## PtSr2Ge2 in C2/m
DFT (r2SCAN) results
resistivity times mean free path along worst axis: 146 ×10⁻¹⁶ Ω m²

## Ga6AuRu5 in Immm
DFT (r2SCAN) results
resistivity times mean free path along worst axis: 27.5 ×10⁻¹⁶ Ω m²

## Sn3Hf2Sc4C3 in C2/c
DFT (r2SCAN) results
resistivity times mean free path along worst axis: 95.8 ×10⁻¹⁶ Ω m²

## Mn3LiCl8 in C2/m
r2SCAN+U+rVV10 results
resistivity times mean free path along worst axis: 813 ×10⁻¹⁶ Ω m²
spin polarisation of current: 100 %

## Al4Ga2Ag5 in C2/m
DFT (r2SCAN) results
resistivity times mean free path along worst axis: 19.2 ×10⁻¹⁶ Ω m²

## Ta4LaGe2 in Cmmm
DFT (r2SCAN) results
resistivity times mean free path along worst axis: 30.3 ×10⁻¹⁶ Ω m²

## Ca2CuZn4Ga3 in P-4m2
DFT (r2SCAN) results
resistivity times mean free path along worst axis: 16.2 ×10⁻¹⁶ Ω m²

## Sn3Cu2Ca2 in Cmcm
DFT (r2SCAN) results
resistivity times mean free path along worst axis: 44.6 ×10⁻¹⁶ Ω m²

## Ga2Co15Ce2 in R-3m
DFT (r2SCAN) results
resistivity times mean free path along worst axis: 20.8 ×10⁻¹⁶ Ω m²
spin polarisation of current: 65 %

## Ga2IrNi in P4/mmm
DFT (r2SCAN) results
resistivity times mean free path along worst axis: 12.9 ×10⁻¹⁶ Ω m²

## Sb(SeO3)2 in R3
r2SCAN+rVV10 results
resistivity times mean free path along worst axis: 210 ×10⁻¹⁶ Ω m²

## AuGe2Se2 in C2/m
r2SCAN+rVV10 results
resistivity times mean free path along worst axis: 143 ×10⁻¹⁶ Ω m²